Relaxed structures from a DFT study of Ag at the coincidence interface of Ru(0001) with N-terminated TiN(111)

They can include metastable forms and reference structures, such as a clean host or a free molecule. Learned potentials proposed many of the starting structures, and made any amorphous part.

A periodic cell (AgN52Ru95Ti39), relaxed in r2SCAN with the first 42 atoms held:
187
Lattice="10.8172 0 0 -5.4086 9.368 0 0 0 21.232" pbc="T T T"
Ti 9.142 0.447 17.533
Ti 2.053 4.12 17.533
Ti -0.006 6.266 17.526
Ti 2.904 6.96 17.526
Ti -2.039 8.423 17.533
Ti 0.849 9.133 17.526
Ti 4.146 1.973 17.613
Ti 7.047 2.635 17.568
Ti -0.863 3.334 17.613
Ti 4.995 4.84 17.568
Ti -2.886 5.515 17.568
Ti 5.872 7.684 17.613
Ti 1.249 1.207 17.658
N 6.658 4.33 18.434
N 5.812 1.442 18.498
N 8.687 2.13 18.496
N 3.737 3.673 18.496
N -1.236 5.042 18.498
N 4.58 6.506 18.498
N -3.269 7.188 18.496
N 1.652 5.78 18.646
N -0.401 7.94 18.646
N 2.496 8.638 18.646
N 2.963 0.699 18.653
N 0.832 2.946 18.653
N 5.36 9.345 18.653
Ru 1.287 4.35 20.306
Ru -1.457 8.971 20.306
Ru 3.917 9.037 20.306
Ru 2.669 1.918 20.371
Ru 5.381 1.933 20.412
Ru 8.085 2.048 20.424
Ru -0.076 2.082 20.371
Ru 3.967 4.235 20.424
Ru 6.658 4.33 20.426
Ru -1.445 4.423 20.412
Ru 2.571 6.641 20.393
Ru 5.22 6.634 20.412
Ru -2.897 6.708 20.424
Ru -0.116 6.714 20.393
Ru -4.254 8.991 20.371
Ru 1.291 9.004 20.393
Ru -0.111 0.439 1.207
Ru 2.588 0.423 1.211
Ru 5.291 0.419 1.224
Ru 8.009 0.434 1.209
Ru -1.443 2.78 1.237
Ru 1.256 2.771 1.209
Ru 3.946 2.757 1.24
Ru 6.657 2.778 1.249
Ru -2.818 5.116 1.246
Ru -0.091 5.112 1.218
Ru 2.599 5.11 1.209
Ru 5.304 5.107 1.246
Ru -4.179 7.469 1.236
Ru -1.464 7.46 1.211
Ru 1.245 7.458 1.206
Ru 3.945 7.473 1.23
Ru 1.247 4.339 3.338
Ru -2.82 6.679 3.349
Ru -0.115 6.683 3.337
Ru 2.594 6.679 3.341
Ru -1.466 9.016 3.341
Ru 3.938 9.027 3.342
Ru -0.107 2 3.354
Ru 2.595 1.99 3.358
Ru 5.305 1.991 3.358
Ru 8.002 2.001 3.351
Ru -1.464 4.349 3.351
Ru 3.949 4.335 3.363
Ru 6.651 4.337 3.358
Ru 5.289 6.675 3.357
Ru -4.175 9.02 3.367
Ru 1.244 9.023 3.352
Ru -0.115 0.44 5.496
Ru 2.586 0.445 5.5
Ru 5.291 0.442 5.523
Ru 7.986 0.445 5.504
Ru -1.471 2.776 5.489
Ru 1.23 2.783 5.491
Ru 3.934 2.792 5.501
Ru 6.633 2.788 5.504
Ru -2.821 5.119 5.499
Ru -0.118 5.121 5.508
Ru 2.584 5.125 5.496
Ru 5.299 5.127 5.502
Ru -4.163 7.471 5.489
Ru -1.465 7.468 5.506
Ru 1.228 7.472 5.499
Ru 3.943 7.471 5.529
Ru -0.123 2.006 7.591
Ru 2.58 2.01 7.605
Ru 5.28 2.013 7.64
Ru 7.967 2.017 7.627
Ru -1.484 4.339 7.635
Ru 1.232 4.34 7.6
Ru 3.954 4.379 7.641
Ru -2.819 6.661 7.623
Ru -0.114 6.688 7.637
Ru 2.564 6.693 7.6
Ru 5.31 6.675 7.615
Ru -4.175 9.027 7.614
Ru -1.483 9.031 7.609
Ru 3.924 9.055 7.602
Ru 6.635 4.348 7.67
Ru 1.232 9.019 7.67
Ru 1.174 2.787 9.645
Ru -0.061 0.441 9.667
Ru 2.613 0.496 9.659
Ru 5.271 0.488 9.701
Ru 7.934 0.471 9.743
Ru -1.515 2.684 9.675
Ru 6.561 2.761 9.75
Ru 3.865 2.887 9.683
Ru -0.161 5.098 9.684
Ru 2.492 5.138 9.677
Ru -4.014 7.468 9.696
Ru -1.432 7.488 9.662
Ru -2.763 5.074 9.775
Ru 5.318 5.16 9.807
Ru 1.144 7.473 9.772
Ag 3.948 7.504 9.788
N 6.674 4.317 11.341
N -0.365 7.927 11.444
N 5.86 1.413 11.485
N -1.224 5.081 11.477
N 1.688 5.79 11.483
N 2.486 8.645 11.496
N 10.782 0.005 11.617
N 2.923 0.682 11.632
N 8.777 2.146 11.568
N 0.87 2.897 11.632
N 3.748 3.558 11.594
N 4.583 6.428 11.594
N -3.334 7.231 11.59
Ti -0.386 1.704 12.517
Ti 2.52 2.367 12.514
Ti 5.441 3.07 12.505
Ti 8.37 3.865 12.485
Ti 0.439 4.591 12.531
Ti 3.326 5.25 12.535
Ti 6.235 5.991 12.49
Ti -1.645 6.766 12.532
Ti -3.774 8.887 12.51
Ti 4.606 0.223 12.553
Ti 7.528 0.953 12.558
Ti 1.273 7.45 12.586
Ti 4.141 8.154 12.586
N 7.079 2.65 13.817
N -0.83 3.366 13.841
N 5.016 4.79 13.835
N -2.9 5.513 13.815
N 0.005 6.244 13.827
N 2.922 6.959 13.844
N 0.841 9.13 13.837
N 9.164 0.47 13.863
N 1.254 1.198 13.896
N 4.176 1.923 13.851
N 2.082 4.083 13.862
N 5.84 7.678 13.857
N -2.062 8.411 13.854
Ti 5.827 1.419 15.044
Ti 8.737 2.155 15.041
Ti 3.751 3.605 15.049
Ti 6.674 4.316 15.01
Ti -1.221 5.05 15.036
Ti 1.675 5.789 15.044
Ti 4.573 6.498 15.047
Ti -3.312 7.204 15.04
Ti -0.391 7.91 15.046
Ti 2.928 0.719 15.07
Ti 0.83 2.887 15.073
Ti 2.479 8.64 15.056
Ti -5.404 9.367 15.082
N 7.499 0.961 16.245
N 5.412 3.122 16.214
N 8.332 3.845 16.214
N 3.328 5.282 16.242
N 6.249 6.01 16.214
N -1.657 6.734 16.24
N 4.583 0.242 16.258
N -0.399 1.684 16.289
N 2.494 2.394 16.286
N 0.421 4.567 16.257
N 1.252 7.448 16.269
N 4.166 8.167 16.261
N -3.744 8.9 16.286

A periodic cell (AgN52Ru95Ti39), relaxed in r2SCAN with the first 42 atoms held:
187
Lattice="10.8172 0 0 -5.4086 9.368 0 0 0 21.232" pbc="T T T"
Ti 9.142 0.447 17.533
Ti 2.053 4.12 17.533
Ti -0.006 6.266 17.526
Ti 2.904 6.96 17.526
Ti -2.039 8.423 17.533
Ti 0.849 9.133 17.526
Ti 4.146 1.973 17.613
Ti 7.047 2.635 17.568
Ti -0.863 3.334 17.613
Ti 4.995 4.84 17.568
Ti -2.886 5.515 17.568
Ti 5.872 7.684 17.613
Ti 1.249 1.207 17.658
N 6.658 4.33 18.434
N 5.812 1.442 18.498
N 8.687 2.13 18.496
N 3.737 3.673 18.496
N -1.236 5.042 18.498
N 4.58 6.506 18.498
N -3.269 7.188 18.496
N 1.652 5.78 18.646
N -0.401 7.94 18.646
N 2.496 8.638 18.646
N 2.963 0.699 18.653
N 0.832 2.946 18.653
N 5.36 9.345 18.653
Ru 1.287 4.35 20.306
Ru -1.457 8.971 20.306
Ru 3.917 9.037 20.306
Ru 2.669 1.918 20.371
Ru 5.381 1.933 20.412
Ru 8.085 2.048 20.424
Ru -0.076 2.082 20.371
Ru 3.967 4.235 20.424
Ru 6.658 4.33 20.426
Ru -1.445 4.423 20.412
Ru 2.571 6.641 20.393
Ru 5.22 6.634 20.412
Ru -2.897 6.708 20.424
Ru -0.116 6.714 20.393
Ru -4.254 8.991 20.371
Ru 1.291 9.004 20.393
Ru -0.107 0.444 1.222
Ru 2.59 0.425 1.206
Ru 5.293 0.423 1.221
Ru 8.012 0.439 1.207
Ru -1.442 2.782 1.237
Ru 1.257 2.773 1.205
Ru 3.946 2.759 1.24
Ru 6.661 2.781 1.25
Ru -2.818 5.119 1.246
Ru -0.09 5.115 1.219
Ru 2.6 5.112 1.211
Ru -4.178 7.471 1.235
Ru -1.462 7.462 1.208
Ru 1.246 7.46 1.205
Ru 3.947 7.475 1.22
Ru 5.304 5.113 1.25
Ru 1.252 4.345 3.338
Ru -2.817 6.684 3.348
Ru -0.111 6.687 3.333
Ru 2.597 6.683 3.336
Ru -1.461 9.022 3.335
Ru 1.246 9.03 3.337
Ru 3.942 9.033 3.339
Ru -0.105 2.007 3.359
Ru 2.599 1.995 3.368
Ru 5.309 1.998 3.357
Ru 8.007 2.006 3.361
Ru 3.953 4.34 3.356
Ru 6.652 4.344 3.363
Ru -1.461 4.355 3.351
Ru 5.29 6.682 3.367
Ru -4.17 9.027 3.357
Ru -0.111 0.446 5.506
Ru 2.599 0.456 5.486
Ru 5.292 0.456 5.509
Ru 7.992 0.453 5.5
Ru -1.468 2.792 5.486
Ru 1.239 2.797 5.484
Ru 3.934 2.799 5.504
Ru 6.642 2.801 5.51
Ru -2.82 5.128 5.495
Ru -0.111 5.133 5.506
Ru 2.592 5.14 5.506
Ru 5.301 5.149 5.514
Ru -4.165 7.471 5.489
Ru -1.46 7.477 5.503
Ru 1.24 7.476 5.501
Ru 3.945 7.476 5.51
Ru -0.123 2.018 7.588
Ru 2.573 2.015 7.616
Ru 5.29 2.035 7.635
Ru 7.98 2.027 7.639
Ru -1.476 4.36 7.624
Ru 1.243 4.364 7.598
Ru 3.961 4.383 7.634
Ru -2.814 6.676 7.62
Ru -0.107 6.698 7.632
Ru 2.589 6.715 7.638
Ru -4.149 9.037 7.578
Ru -1.469 9.039 7.598
Ru 1.224 9.042 7.635
Ru 3.919 9.049 7.589
Ru 6.64 4.366 7.671
Ru 5.291 6.718 7.674
Ru 7.918 0.43 9.7
Ru 2.674 0.494 9.665
Ru 5.281 0.516 9.671
Ru -1.538 2.748 9.703
Ru 1.198 2.849 9.658
Ru 3.87 2.894 9.68
Ru -2.757 5.095 9.739
Ru -0.156 5.11 9.685
Ru 2.524 5.185 9.677
Ru -4.016 7.454 9.693
Ru -1.405 7.506 9.681
Ru 1.227 7.493 9.702
Ag -0.084 0.434 9.767
Ru 6.559 2.78 9.776
Ru 5.283 5.244 9.801
Ru 3.91 7.459 9.761
N 6.649 4.321 11.325
N 2.524 8.599 11.44
N 5.868 1.401 11.476
N -1.222 5.071 11.481
N 1.67 5.766 11.495
N 4.553 6.474 11.482
N -0.379 7.911 11.473
N 2.913 0.671 11.635
N 8.791 2.129 11.564
N 0.862 2.88 11.629
N 3.742 3.547 11.593
N -3.346 7.228 11.594
N 5.398 9.348 11.773
Ti 4.609 0.209 12.53
Ti 7.541 0.929 12.542
Ti 2.516 2.355 12.515
Ti 5.436 3.063 12.494
Ti 8.352 3.855 12.455
Ti 0.446 4.578 12.538
Ti 3.32 5.237 12.524
Ti 6.22 5.997 12.505
Ti -1.662 6.739 12.525
Ti -0.389 1.693 12.561
Ti 1.254 7.432 12.571
Ti 4.146 8.14 12.593
Ti -3.757 8.868 12.564
N 4.179 1.917 13.849
N 7.077 2.64 13.803
N -0.837 3.359 13.849
N 5.007 4.794 13.814
N -2.908 5.504 13.806
N 0.005 6.235 13.826
N 2.918 6.949 13.84
N 0.841 9.121 13.825
N 9.148 0.465 13.877
N 1.266 1.203 13.922
N 2.079 4.079 13.86
N 5.838 7.653 13.875
N -2.06 8.402 13.862
Ti 5.827 1.413 15.036
Ti 8.729 2.152 15.044
Ti 3.754 3.61 15.039
Ti 6.666 4.311 15
Ti -1.226 5.042 15.031
Ti 1.674 5.785 15.044
Ti -3.313 7.192 15.05
Ti -0.39 7.906 15.04
Ti 2.93 0.722 15.083
Ti 0.836 2.883 15.084
Ti 4.569 6.489 15.05
Ti 2.476 8.636 15.051
Ti 5.412 9.355 15.09
N 7.496 0.956 16.243
N 5.411 3.117 16.212
N 8.329 3.84 16.212
N 3.327 5.279 16.242
N 6.248 6.002 16.214
N -1.657 6.729 16.24
N 4.586 0.238 16.258
N -0.4 1.682 16.291
N 2.495 2.393 16.289
N 0.417 4.566 16.257
N 1.251 7.444 16.267
N 4.162 8.162 16.263
N -3.743 8.896 16.291

A periodic cell (AgN52Ru95Ti39), relaxed in r2SCAN with the first 42 atoms held:
187
Lattice="10.8172 0 0 -5.4086 9.368 0 0 0 21.232" pbc="T T T"
Ti 9.142 0.447 17.533
Ti 2.053 4.12 17.533
Ti -0.006 6.266 17.526
Ti 2.904 6.96 17.526
Ti -2.039 8.423 17.533
Ti 0.849 9.133 17.526
Ti 4.146 1.973 17.613
Ti 7.047 2.635 17.568
Ti -0.863 3.334 17.613
Ti 4.995 4.84 17.568
Ti -2.886 5.515 17.568
Ti 5.872 7.684 17.613
Ti 1.249 1.207 17.658
N 6.658 4.33 18.434
N 5.812 1.442 18.498
N 8.687 2.13 18.496
N 3.737 3.673 18.496
N -1.236 5.042 18.498
N 4.58 6.506 18.498
N -3.269 7.188 18.496
N 1.652 5.78 18.646
N -0.401 7.94 18.646
N 2.496 8.638 18.646
N 2.963 0.699 18.653
N 0.832 2.946 18.653
N 5.36 9.345 18.653
Ru 1.287 4.35 20.306
Ru -1.457 8.971 20.306
Ru 3.917 9.037 20.306
Ru 2.669 1.918 20.371
Ru 5.381 1.933 20.412
Ru 8.085 2.048 20.424
Ru -0.076 2.082 20.371
Ru 3.967 4.235 20.424
Ru 6.658 4.33 20.426
Ru -1.445 4.423 20.412
Ru 2.571 6.641 20.393
Ru 5.22 6.634 20.412
Ru -2.897 6.708 20.424
Ru -0.116 6.714 20.393
Ru -4.254 8.991 20.371
Ru 1.291 9.004 20.393
Ru -0.108 0.436 1.209
Ru 2.594 0.42 1.209
Ru 5.293 0.415 1.22
Ru 8.014 0.429 1.21
Ru -1.44 2.776 1.244
Ru 1.258 2.768 1.209
Ru 3.949 2.752 1.243
Ru -0.087 5.107 1.22
Ru 2.6 5.106 1.21
Ru -4.174 7.464 1.244
Ru -1.46 7.457 1.21
Ru 1.248 7.453 1.209
Ru 3.948 7.47 1.22
Ru 6.661 2.775 1.251
Ru -2.815 5.112 1.251
Ru 5.308 5.105 1.251
Ru 1.254 4.331 3.34
Ru -0.105 6.673 3.346
Ru 2.6 6.67 3.346
Ru -1.456 9.008 3.34
Ru 1.25 9.014 3.346
Ru 3.948 9.017 3.34
Ru -0.102 1.993 3.356
Ru 2.604 1.982 3.356
Ru 5.31 1.978 3.354
Ru 8.014 1.988 3.351
Ru -1.45 4.34 3.355
Ru 3.952 4.325 3.351
Ru 6.658 4.33 3.375
Ru -2.812 6.675 3.351
Ru 5.293 6.673 3.354
Ru -4.167 9.012 3.355
Ru -0.104 0.422 5.49
Ru 2.602 0.432 5.49
Ru 5.297 0.43 5.52
Ru 8.009 0.421 5.506
Ru -1.46 2.767 5.508
Ru 1.242 2.771 5.49
Ru 3.949 2.772 5.507
Ru 6.648 2.764 5.464
Ru -2.801 5.109 5.465
Ru -0.103 5.106 5.52
Ru 2.593 5.114 5.505
Ru 5.302 5.121 5.464
Ru -4.159 7.453 5.508
Ru -1.452 7.458 5.505
Ru 1.247 7.454 5.511
Ru 3.956 7.459 5.52
Ru -0.105 1.979 7.603
Ru 2.592 1.992 7.603
Ru 7.996 1.975 7.625
Ru 1.256 4.329 7.621
Ru 3.947 4.347 7.625
Ru -2.792 6.669 7.625
Ru -0.095 6.667 7.648
Ru 2.599 6.685 7.649
Ru -4.154 9.018 7.603
Ru -1.462 9.007 7.622
Ru 1.237 9.008 7.649
Ru 3.949 9.022 7.622
Ru 5.296 1.974 7.66
Ru -1.441 4.331 7.659
Ru 5.294 6.685 7.66
Ag 6.656 4.33 7.76
Ru -0.069 0.38 9.662
Ru 5.276 0.443 9.702
Ru 7.993 0.373 9.684
Ru 2.623 0.48 9.662
Ru -1.502 2.662 9.672
Ru 1.19 2.764 9.662
Ru 3.881 2.861 9.671
Ru -0.107 5.078 9.701
Ru 2.558 5.151 9.684
Ru -4.048 7.468 9.671
Ru -1.405 7.468 9.683
Ru 1.244 7.453 9.736
Ru 3.979 7.47 9.705
Ru 6.566 2.671 9.982
Ru -2.68 5.081 9.982
Ru 5.263 5.238 9.986
N 6.658 4.328 11.281
N 5.84 1.429 11.485
N -1.238 5.073 11.486
N 1.653 5.788 11.473
N 4.555 6.491 11.486
N -0.392 7.938 11.47
N 2.491 8.632 11.47
N 10.782 0.022 11.632
N 2.92 0.689 11.631
N 8.788 2.188 11.578
N 0.864 2.914 11.632
N 3.737 3.556 11.578
N -3.367 7.248 11.577
Ti 7.536 0.959 12.516
Ti -0.39 1.714 12.509
Ti 2.507 2.374 12.509
Ti 3.301 5.255 12.515
Ti -1.677 6.777 12.517
Ti -3.777 8.903 12.508
Ti 4.601 0.229 12.559
Ti 5.401 3.093 12.559
Ti 8.358 3.861 12.559
Ti 0.423 4.6 12.559
Ti 6.218 6.039 12.558
Ti 1.25 7.454 12.581
Ti 4.135 8.163 12.56
N 7.074 2.656 13.815
N 5 4.808 13.815
N -2.917 5.528 13.815
N -0.007 6.256 13.827
N 2.915 6.963 13.828
N 0.841 9.14 13.827
N 9.155 0.475 13.854
N 1.249 1.208 13.9
N 4.169 1.936 13.851
N -0.841 3.372 13.851
N 2.071 4.096 13.854
N 5.829 7.683 13.85
N -2.069 8.421 13.854
Ti 5.832 1.429 15.041
Ti 8.727 2.161 15.039
Ti 3.744 3.623 15.039
Ti 6.658 4.33 15.026
Ti -1.235 5.065 15.04
Ti 1.672 5.799 15.043
Ti 4.559 6.497 15.041
Ti -3.315 7.207 15.039
Ti -0.394 7.914 15.044
Ti 2.471 8.647 15.044
Ti 2.925 0.735 15.073
Ti 0.82 2.895 15.073
Ti 5.411 9.361 15.073
N 7.497 0.96 16.244
N 5.406 3.126 16.217
N 8.327 3.848 16.217
N 3.32 5.29 16.243
N 6.242 6.017 16.216
N -1.659 6.742 16.244
N 4.581 0.247 16.255
N -0.402 1.684 16.286
N 2.487 2.399 16.286
N 0.416 4.573 16.255
N 1.249 7.453 16.266
N 4.16 8.171 16.256
N -3.746 8.908 16.286

A slab (AgN52Ru96Ti39), relaxed in r2SCAN with the first 42 atoms held:
188
Lattice="10.8172 0 0 -5.4086 9.368 0 0 0 32.32" pbc="T T F"
Ti 9.144 0.447 12.426
Ti 2.055 4.119 12.426
Ti -0.004 6.265 12.419
Ti 2.906 6.959 12.419
Ti -2.037 8.423 12.426
Ti 0.85 9.132 12.419
Ti 4.148 1.972 12.506
Ti 7.049 2.635 12.461
Ti -0.861 3.333 12.506
Ti 4.997 4.84 12.461
Ti -2.885 5.514 12.461
Ti 5.874 7.683 12.506
Ti 1.251 1.207 12.551
N 6.66 4.33 13.327
N 5.814 1.442 13.391
N 8.689 2.129 13.389
N 3.739 3.672 13.389
N -1.234 5.041 13.391
N 4.582 6.506 13.391
N -3.267 7.187 13.389
N 2.965 0.698 13.546
N 0.834 2.946 13.546
N 1.654 5.78 13.539
N -0.399 7.939 13.539
N 2.498 8.637 13.539
N 5.362 9.345 13.546
Ru 1.289 4.349 15.199
Ru -1.455 8.971 15.199
Ru 3.919 9.037 15.199
Ru 2.671 1.917 15.264
Ru 5.382 1.933 15.306
Ru 8.087 2.047 15.318
Ru -0.074 2.081 15.264
Ru 3.969 4.234 15.318
Ru 6.66 4.33 15.319
Ru -1.444 4.422 15.306
Ru 2.573 6.64 15.287
Ru 5.222 6.634 15.306
Ru -2.895 6.707 15.318
Ru -0.114 6.713 15.287
Ru -4.252 8.99 15.264
Ru 1.293 9.004 15.287
Ag 1.249 1.208 4.875
N 0.013 0.016 6.495
N 2.9 0.732 6.495
N 5.822 1.447 6.498
N 8.752 2.163 6.509
N 0.836 2.875 6.495
N 3.735 3.601 6.509
N 6.659 4.33 6.495
N -1.243 5.047 6.498
N 1.665 5.765 6.494
N 4.58 6.497 6.499
N -3.329 7.227 6.509
N -0.42 7.938 6.494
N 2.505 8.656 6.494
Ti 4.583 0.243 7.268
Ti 7.484 0.966 7.265
Ti -0.441 1.696 7.327
Ti 2.518 2.428 7.327
Ti 5.415 3.13 7.265
Ti 8.32 3.854 7.265
Ti 0.419 4.577 7.268
Ti 3.332 5.298 7.265
Ti 6.241 6.008 7.265
Ti -1.658 6.727 7.265
Ti 1.25 7.453 7.25
Ti 4.156 8.171 7.268
Ti -3.736 8.868 7.327
N 9.165 0.489 8.788
N 1.25 1.208 8.825
N 4.151 1.929 8.79
N 7.075 2.652 8.781
N -0.825 3.359 8.79
N 2.079 4.08 8.788
N 4.998 4.809 8.781
N -2.913 5.529 8.781
N 0 6.248 8.768
N 2.919 6.973 8.768
N 5.834 7.703 8.79
N -2.085 8.421 8.788
N 0.832 9.138 8.768
Ti 5.805 1.435 9.922
Ti 8.731 2.156 9.93
Ti 3.74 3.622 9.931
Ti 6.659 4.33 9.893
Ti -1.224 5.038 9.921
Ti 1.674 5.785 9.911
Ti 4.578 6.517 9.922
Ti -3.312 7.212 9.931
Ti -0.405 7.92 9.911
Ti 2.483 8.653 9.911
Ti 0.008 0.007 9.961
Ti 2.911 0.733 9.962
Ti 0.832 2.883 9.961
N 4.579 0.24 11.143
N 7.49 0.962 11.126
N 5.407 3.125 11.109
N 8.329 3.848 11.108
N 0.424 4.573 11.143
N 3.327 5.294 11.126
N 6.242 6.017 11.109
N -1.657 6.734 11.125
N 1.25 7.452 11.137
N 4.157 8.176 11.143
N -0.406 1.689 11.18
N 2.496 2.401 11.18
N -3.747 8.9 11.18
Ru -0.107 0.437 17.337
Ru 2.592 0.418 17.337
Ru 5.293 0.414 17.346
Ru 8.015 0.43 17.336
Ru 1.26 2.765 17.337
Ru -0.087 5.107 17.347
Ru 2.601 5.103 17.336
Ru -1.462 7.456 17.336
Ru 1.248 7.452 17.334
Ru 3.947 7.468 17.347
Ru 3.95 2.749 17.364
Ru -1.438 2.775 17.365
Ru 6.662 2.775 17.373
Ru -2.816 5.112 17.373
Ru 5.308 5.103 17.373
Ru -4.175 7.464 17.364
Ru -0.1 1.99 19.491
Ru 2.6 1.979 19.491
Ru 5.31 1.982 19.484
Ru 8.012 1.992 19.484
Ru -1.457 4.336 19.484
Ru 1.253 4.325 19.472
Ru 3.955 4.321 19.485
Ru 6.656 4.328 19.495
Ru -2.817 6.671 19.485
Ru -0.108 6.67 19.466
Ru 2.601 6.667 19.466
Ru 5.297 6.666 19.484
Ru -4.168 9.014 19.491
Ru -1.462 9.008 19.472
Ru 1.249 9.014 19.466
Ru 3.95 9.019 19.472
Ru -0.11 0.424 21.64
Ru 2.597 0.424 21.64
Ru 5.301 0.422 21.637
Ru 8.005 0.422 21.632
Ru -1.458 2.767 21.634
Ru 1.244 2.769 21.64
Ru 3.947 2.765 21.634
Ru 6.653 2.766 21.639
Ru -2.811 5.111 21.639
Ru -0.106 5.112 21.637
Ru 2.593 5.111 21.632
Ru 5.298 5.11 21.638
Ru -4.166 7.453 21.634
Ru -1.457 7.454 21.633
Ru 1.244 7.451 21.626
Ru 3.945 7.452 21.636
Ru -0.11 1.986 23.771
Ru 2.593 1.986 23.771
Ru 5.297 1.986 23.768
Ru 8.004 1.985 23.768
Ru -1.462 4.328 23.769
Ru 1.241 4.328 23.766
Ru 3.945 4.327 23.768
Ru 6.65 4.328 23.77
Ru -2.815 6.672 23.768
Ru -0.11 6.671 23.767
Ru 2.593 6.67 23.767
Ru 5.298 6.671 23.769
Ru -4.167 9.012 23.771
Ru -1.463 9.012 23.767
Ru 1.243 9.011 23.767
Ru 3.946 9.012 23.767
Ru -0.109 0.425 25.817
Ru 2.594 0.426 25.817
Ru 5.301 0.423 25.814
Ru 8.003 0.423 25.814
Ru -1.462 2.767 25.813
Ru 1.241 2.767 25.816
Ru 3.946 2.766 25.813
Ru 6.651 2.765 25.812
Ru -2.813 5.11 25.812
Ru -0.11 5.112 25.814
Ru 2.593 5.11 25.814
Ru 5.297 5.109 25.812
Ru 3.943 7.45 25.814
Ru -4.168 7.451 25.813
Ru -1.461 7.452 25.814
Ru 1.242 7.451 25.812
